Q: What does OFR2 give for YIrNiP2 (I-4m2)?
A: The E_f is -0.93 eV atom⁻¹.

Task: estimate the TASK result for MgCd3SeTe3 (P3m1).
Answer: hole effective mass (harmonic mean over directions) 0.397 m₀

Q: What does r²SCAN give for Cd5HgS4Se2 (P3m1)?
A: The density ρ is 5.450 g/cm3, the average nearest-neighbour interatomic distance is 2.574 Å, the unit-cell parameter a is 4.227 Å, the c-axis lattice parameter is 20.65 Å and the mean Hg-site bond distance (CN = 4) is 2.576 Å.

Task: estimate the r²SCAN result for In4AlN3Sb2 (Cm).
Answer: average nearest-neighbor distance around N (CN = 4) 2.159 Å

Task: estimate the GGA-PBEsol result for Fr2SnCl4 (I4/mmm).
Answer: E_f -1.61 eV atom⁻¹

Task: estimate the GGA-PBEsol result for Ta2NbWC2 (P3m1).
Answer: cell volume per atom 13.3 A^3/atom

Q: What does LC-ωPBE+SOC give for RbMg4Sb3 (P4/mmm) (at 4 GPa)?
A: The calculated band gap E_g is 4.69 eV.

Task: estimate the DFT-LDA result for IrCu3 (P-6m2).
Answer: average DOS within approximately ±0.2 eV of the Fermi level 0.622 states/eV per atom

Task: estimate the GGA-PBEsol result for Pb2AlNbO6 (Pmm2).
Answer: E_f -2.20 eV atom⁻¹

Task: estimate the DD-RSH-CAM result for Mg4TaNbN6 (Cm) (at 2.5 GPa).
Answer: calculated band gap E_g 3.29 eV

Task: estimate the r²SCAN result for CdAg (P4/nmm) (lattice fixed to that of AuAg).
Answer: average nearest-neighbour interatomic distance 2.867 Å and mean Cd-site bond distance (CN = 12) 2.941 Å

Q: What does HSE give for stannite Cu2CdSiTe4 (I-42m)?
A: The cell volume per atom is 28.3 A^3/atom.

Q: What does HSE give for Ti2Nb4CN5 (P3m1)?
A: The average DOS within approximately ±0.4 eV of the Fermi level is 0.227 states/eV per atom, the electron spin polarization in an energy window around E_F is 29.00 % and the maximum atom-resolved spin moment is 0.573 Bohr magnetons.

Q: What does SevenNet-l3i5+D3(BJ) (machine-learned potential) give for Zr3S2Se4 (R3) (at 0.5 GPa) (remark: without LO-TO splitting)?
A: The maximum zone-center phonon frequency (no LO-TO splitting) is 334 cm-1.

Q: What does HSE give for NaCs4NBr2 (R-3m)?
A: The calculated band gap E_g is 0.00 eV.

Q: What does HSE give for Mg2HgZn5Se8 (P3m1)?
A: The E_f is -0.92 eV atom⁻¹.